tetragonal CdMgSe₂ (No. 123) (on the lattice of CdMgS2) was studied in SevenNet-l3i5 (machine-learned potential) (remark: without LO-TO splitting), where its maximum zone-center phonon frequency (no LO-TO splitting) equals 226 1/cm.
Li2SiS3 (Cmc21) was studied in r²SCAN (remark: without LO-TO splitting), where its maximum zone-center phonon frequency (no LO-TO splitting) equals 593 1/cm.